First-principles data

Task: estimate the DFT (PBEsol) result for Ti1 Zn3 [Pm3̄m] (with the lattice vectors of VZn₃).
Answer: density of states within about 0.2 eV of the Fermi level 0.720 states/eV per atom, mean Fermi velocity 3.779 10⁵ m/s, shear modulus (Hill average) 63.43 GPa, Young's modulus (Hill average) 167.9 GPa, elastic constant C11 195.9 GPa and elastic constant C12 139.9 GPa